Simulation summary

Li substituting for Zn in CdSnZnO3 in P21/m (1 in 4) was studied in r2SCAN+D3(BJ), where its a-axis length equals 5.150 Å, its b-axis length equals 4.314 Å, its c-axis length equals 7.294 Å, its average distance from the impurity site to the 5 nearest atoms equals 2.090 Å and its volume change per atom equals -0.823 %. Within r2SCAN, HfRh6Si4 in P-6m2 is found to have an a-axis length of 6.943 Å and a c-axis length of 3.689 Å. Within r2SCAN, tetragonal AlMoV4 in P4/mmm, no. 123 is found to have an a-axis length of 3.079 Å and a c-axis length of 8.816 Å. An As dopant on a Se site (As_Se) in monoclinic ordered PdSe0.5S1.5 in P2_1, no. 4 (1/4 substitution) was studied in r2SCAN+rVV10, where its a-axis length equals 5.691 Å, its b-axis length equals 5.613 Å, its c-axis length equals 7.115 Å, its average distance from the impurity site to the 3 nearest atoms equals 2.368 Å and its volume change per atom equals -4.373 %.